Simulation summary

According to HISS + one-dimensional multiphonon theory with HSE06 coupling, the Pt-C pair (Pt_Si–C_i) in diamond cubic silicon (net spin 1 μB at charge +1 and 0 μB at charge 0, in a metastable form at charge 0) (remark: the same atoms are lower as another defect; a lower electronic state was found; other routes probably dominate; such values missed their lab check badly, and real capture can be far faster) has a direct MPE hole capture cross section at 300 K (initial charge 0) of 8e-22 cm².
According to r2SCAN, an In atom (with a share of the trapped electrons; neighbours O at 2.18, 2.22, 2.37 and 2.41 Å; nearest metal Zn at 2.70 Å; 1.45 Å from the defect) at an O vacancy with one H 3.0 Å away (charge -1; as H on metal; the missing O was bonded to 1 In and 2 Zn; the metals nearest to the vacant site are In at 1.5 Å, Zn at 1.7 Å, Zn at 2.6 Å, Ga at 3.1 Å and Zn at 3.1 Å) in amorphous indium gallium zinc oxide with an atomic ratio of In:Ga:Zn = 1:1:4 (remark: such values missed their lab check, which had only other elements; a learned potential made the glass; metals trap two of the electrons, and in HSE06 such forms are almost never as stable as charge +1) has a ¹¹⁵In C_Q of -220 MHz and a quadrupolar asymmetry of 0.45.
At the HISS level, the N-Li pair (N_O–Li_i) in alpha-quartz silica (net spin 1 μB at charge +1 and 0 μB at charge 0) (remark: such values missed their lab check) shows a vertical photoluminescence energy for electron capture at charge +1 of 4.43 eV, a vertical optical transition energy for electron ionization at q = 0 of 7.32 eV, a vertical photoluminescence energy for hole capture at charge 0 of 1.66 eV and an optical ionization energy (vertical) for hole detrapping from charge +1 of 4.54 eV.
According to PBEsol on rescaled r²SCAN geometries, He trapped at a vacancy of O in IrO2 (P42/mnm) (remark: not checked against measurements) has a base-10 logarithm of the number of vacancies per host atom needed to bind half of the helium atoms at 100 °C of -2.6, a base-10 logarithm of the number of vacancies per host atom needed to bind half of the helium atoms at 400 °C of -1.6 and a base-10 logarithm of the number of vacancies per host atom needed to bind half of the helium atoms at 800 °C of -1.2.
According to r2SCAN, a Ga atom (neighbours O at 1.89, 1.90, 1.97 and 2.01 Å; H at 1.62 Å; nearest metal Ga at 2.97 Å; 1.62 Å from the defect) at an O vacancy holding two H (charge 0; as two H on metals; the missing O was bonded to 3 Ga; nearest metals Ga at 1.7 Å, Ga at 1.9 Å, Ga at 2.0 Å, Ga at 3.2 Å and Zn at 3.2 Å) in amorphous Ga-Zn-O with Ga:Zn = 5:1 (remark: not checked against measurements; a learned potential made the glass; includes a lasting rearrangement of the glass; with the core hole its sign may differ) has a Ga 1s binding energy shift in the initial-state approximation, relative to the Ga mean in the pristine film of -0.22 eV and an initial-state Ga 1s core-level shift (CLS) from the same atom's binding energy in the pristine structure of -0.08 eV.
At the DD-RSH-CAM level, Co in an interstitial position (Co_i) in Zn4SeS3 (No. 215) (an ordered alloy) (remark: a lower state may be missing; this method missed its lab check on levels) shows a zero-phonon energy for electron capture at a centre of charge +2 of 1.86 eV, a Franck-Condon shift dFC for capture of an electron by a center of charge +2 of 0.79 eV, a photoluminescence peak energy for radiative recombination of a conduction-band electron with the defect in charge state +2 of 1.07 eV and an emission FWHM at 300 K for electron capture in charge state +2 of 0.49 eV.
At the HSE06 on r²SCAN geometries level, an O atom (bonded to 2 Ga and 1 Zn; 3.20 Å from the defect) at an O vacancy (charge 0; the missing O was bonded to 2 Ga and 1 Zn; nearest metals Ga at 1.6 Å, Zn at 1.7 Å, Ga at 2.8 Å, Zn at 3.0 Å and Ga at 3.2 Å) in amorphous Ga-Zn-O with Ga:Zn = 1:1 (remark: such values missed their lab check; a learned potential made the glass) shows a ¹⁷O quadrupole coupling C_Q (eQV_zz/h) of 5.65 MHz.
According to PBEsol, the band of the rock of CH3 bonded to C (mixed with the C-C stretch of CH3 bonded to C; the 3rd highest in wavenumber of 4 such; 4 modes per cell) at the reacting site after the step N-H* + Mo(NtBu)2(NMe2)2 → N-Mo(NtBu)2(NMe2)* + HNMe2 on β-Si3N4(0001) with 6.0 NH2/nm² and 6.0 NH/nm² (1.5 nm² cell) (remark: not checked against measurements; the product may have lower forms) has an integrated IR absorption intensity per cell, polarised along the surface normal of 0.6 km/mol.
According to HSE06 on r²SCAN geometries, an In atom (bonded to 5 O at 2.06 to 2.23 Å) in amorphous In-Ga-O with In:Ga = 3:1 (defect-free, quenched sample 6) (remark: such values missed their lab check, which had only other elements; a learned potential made the glass) has a ¹¹⁵In C_Q of -259 MHz.
At the DD-PBE0 on HSE06 geometries level, the Hf-Si pair (HfAl–SiAl) in wurtzite aluminum nitride (charge +1, spin 1/2, about C1 symmetry, nucleus: Al with 4 N at 1.86 to 1.94 Å, 2.94 Å from the atom with the most spin) (remark: sensitive to the k-mesh; the isotropic part lacks core polarization) shows an isotropic ²⁷Al HFCC of -4.25 MHz and a ²⁷Al dipolar hyperfine coupling b (A∥ = a_iso + 2b) of 2.80 MHz.
According to r²SCAN+rVV10, C on a Si site at the Si-terminated CoSi2(111)/bilayer graphene coincidence interface (most stable site, one solute atom per 1.10 nm², matched at 3:7 surface cells, rotated by 10.9°, graphene strained by 0.1% and 0.1%) (remark: an idealized interface, with no sites tried inside the graphene) has a distance from the C solute to the nearest Co atom of 1.83 angstrom, a distance from the C solute to the nearest Si atom of 2.02 angstrom, a Bader charge of the C solute of -1.15 e and a C solute Voronoi volume of 13.9 Å³.
At the r2SCAN level, the Ti-F pair (Ti on Cu's site and F on Cu's site) in copper (No. 225) (108-site supercell) shows a pair separation r(Ti–F) for the most stable structure identified of 1.90 angstrom.